* CHCHCCHCHC* → CHCCHCHC* + CH* on Ni(111): RPBE//rev-vdW-DF2 (remark: not checked against measurements) ΔE_rxn (species adsorbed separately) -0.33 eV